Computed values

| compound | system | functional | remark | quadrupole coupling C_Q of ¹⁷O [MHz] |
|---|---|---|---|---|
| amorphous InGaZnO4 of low density (4.75 g/cm³) | O atom (bonded to 1 In, 1 Ga and 1 Zn; to 2 In, 1 Ga and 1 Zn without the defect; 2.36 Å from the defect) at an O vacancy (charge +2; the missing O was bonded to 2 In and 1 Zn; nearest metals In at 2.2 Å, Zn at 2.3 Å, In at 2.4 Å, Ga at 3.2 Å and In at 3.5 Å) | LAK on r²SCAN geometries | such values missed their lab check; a learned potential made the glass; includes a lasting rearrangement of the glass | 4.66 |